Formula, System, Functional, Remark, Core-level Zr 3d binding-energy shift (relative to the mean line inside the orthorhombic Hf0.5Zr0.5O2 without the defect) [eV]
o-phase Hf0.5Zr0.5O2(100) on an amorphous SiO2 layer, Zr atom (bonded to 6 O at 1.98 to 2.25 Å; 2.5 Å from the defect's centre; 6.5 Å into the orthorhombic Hf0.5Zr0.5O2 from the other interface) at an O vacancy (charge +2; 4.5 Å into the orthorhombic Hf0.5Zr0.5O2 from the interface) in a stack, HSE06 ΔSCF, atoms' shifts narrowly missed their lab check; one small model of the interface; the alloy is an ordered stand-in; includes a wider rearrangement of the stack, 0.26